substrate-free ZrO2 film 5 cation layers thick, cut parallel to the (-111) plane of the monoclinic P21/c crystal, 4 O replaced by 2 F apiece on each surface per 44 Å² cell by one-shot HSE06 on r²SCAN+rVV10 orbitals and geometries (remark: not checked against measurements) -> IE shift vs. bare film (from bulk E_v, avg. of both faces) 2.36 eV
a free-standing (011) film of 8 cation layers cut from polar orthorhombic (Pca21) Hf0.5Zr0.5O2, polar axis c, Hf and Zr in alternate planes, at -3% biaxial strain, with 1 × (OH⁻ added on the positive face and H⁺ added on the negative face) per 35 Å² cell by one-shot HSE06 on r²SCAN+rVV10 orbitals and geometries (remark: not checked against measurements; the bare film is only metastable; it may have no barrier to the lower form; sensitive to the arrangement of H; only metastable) -> IE shift vs. bare film (from bulk E_v, avg. of both faces) -0.45 eV